- interstitial F near the interface of amorphous HfO2 on amorphous InGa3Zn2O8, 0.1 Å into the amorphous HfO2 from interface 1, bonded to 1 Hf + 1 Zn at charge +1, bonded to 2 Hf + 1 Zn at charge -1: hybrid DFT (HSE06) (remark: one site in one model; involves a charge at which the stack's own anions bond to each other; this method missed its lab check) +1/0 trap level above the valence band edge of amorphous InGa3Zn2O8 1.25 eV, separation between the amorphous InGa3Zn2O8 conduction-band edge and the +1/0 trap level, E_C − E_t 1.61 eV, +1/0 trap level above the valence band edge of amorphous HfO2 0.69 eV, separation between the amorphous HfO2 conduction-band edge and the +1/0 trap level, E_C − E_t 4.87 eV
- O interstitial near the amorphous Al2O3/amorphous InGa3Zn2O8 interface, layer: amorphous Al2O3, distance from interface 1: 2.4 Å, bonded atoms: 3 Al + 1 O (charge 0), 4 Al (charge -2): HISS (remark: one site in one model; a metastable level in HSE06; the same calculation in HSE06 missed its lab check) 0/-1 trap level above the valence band edge of amorphous InGa3Zn2O8 3.29 eV, -1/-2 trap level above the valence band edge of amorphous InGa3Zn2O8 2.62 eV